hexagonal lanthanum oxide, nitrogen incorporated on the oxygen sublattice adjacent to hydrogen in an interstitial position (N_O–H_i), charge +1, spin 1/2, on the O site with 6 La at a mean 2.73 Å, about C1 symmetry, nucleus: La with 6 O at 2.28 to 2.69 Å, 1 H at 2.52 Å and 1 N at 2.91 Å, 2.91 Å from the atom with the most spin / DFT-HSE06 (remark: this charge is never the stable one; the isotropic part lacks core polarization) / isotropic ¹³⁹La hyperfine coupling a 2.69 MHz / axial ¹³⁹La hyperfine coupling b (A∥ = a + 2b) 11.2 MHz